First-principles data

formula, space group, case, functional, remark, result
CsCl3, Pnma, -, r2SCAN+rVV10, -, magnetization M 0.00 μB/atom
Rh2IrH2, I4/mmm, -, GGA-PBEsol, -, magnetization M 0.00 μB/atom
KCuSe, P63/mmc, -, "r2SCAN+rVV10 with independent particles and HSE06's gap, where absorption reaches 1 per μm", -, optical absorption edge taken at α = 1 μm⁻¹ 1.43 eV
Ca2BrF2, P4/nmm, -, HSE06+D3, -, formation energy -3.17 eV atom⁻¹
NaNb3B8, Fmmm, -, r2SCAN meta-GGA, -, formation energy -0.57 eV atom⁻¹
CaMg2F6, P-31m, -, HSE06 hybrid DFT, -, computed band gap 9.61 eV
YB2C2, Pbcn, -, "PBEsol, at 300 K with vibrations", -, PBEsol volume at 300 K including vibrational effects 10.98 Å3/atom
SrCd4O5, I4/m, -, HSE06 hybrid DFT, -, computed band gap 1.64 eV
NaGaCr2O8, C2/m, -, r2SCAN meta-GGA, -, magnetization M 0.00 μB/atom
RhSi3As3, Cm, -, r2SCAN+rVV10, without LO-TO splitting, highest phonon wavenumber at q = 0 (without LO–TO splitting) 458 cm^-1
TlNbO3, R3m, -, r2SCAN+rVV10, -, cell volume per atom 13.6 Å3/atom
Li2Mg2In, R3m, pair: Li Mg, "a learned potential, in random cells that it relaxed and DFT didn't", -, "E_ord (MLIP energies, cells relaxed with the MLIP and not DFT) -6 meV per atom"